Calculated properties

crystal  system  theory  nearest surface Si distance from adsorbate Ni [Å]  d(Ni–C) in the adsorbate [Å]  d(C–O) in the adsorbate [Å]
adsorbed Ni(CO)₃ on the Si-terminated (111) surface of NiSi₂ at a preadsorbed Si coverage of 15.6 atoms nm⁻²  slab cell with a surface area of 1.15 nm²  rev-vdW-DF2  2.28  1.79  1.15